(101) surface of α-cristobalite SiO$_{2}$ with 4.9 Q³ silanols per nm², reaction O-Si(SiCl3)Cl(OH)* + H2O → O-Si(SiCl3)(OH)2* + HCl (co-reactant's ligand exchange; following O-H* + Si2Cl6 → O-Si(SiCl3)Cl2* + HCl and then O-Si(SiCl3)Cl2* + H2O → O-Si(SiCl3)Cl(OH)* + HCl; the grafted Si is bonded to one O of the surface; SiCl3 = trichlorosilyl), slab area 1.63 nm² per cell; transition-state theory on rev-vdW-DF2//r2SCAN+rVV10 (remark: r2SCAN+rVV10 missed its lab check on barriers; a higher saddle may lie on the way; a lower path may exist); log10 of the reaction rate per free site (s⁻¹) from the gas phase at 1 Torr and 100 °C: -4.7; log10 of the reaction rate per free site (s⁻¹) from the gas phase at 1 Torr and 200 °C: -3.6; log10 of the reaction rate per free site (s⁻¹) from the gas phase at 1 Torr and 300 °C: -2.8; log10 of the reaction rate per free site (s⁻¹) from the gas phase at 1 Torr and 400 °C: -2.3; log10 k for the surface reaction of the adsorbed reactant (k in s⁻¹, 100 °C): -2.9; log10 k for the surface reaction of the adsorbed reactant (k in s⁻¹, 200 °C): 0.1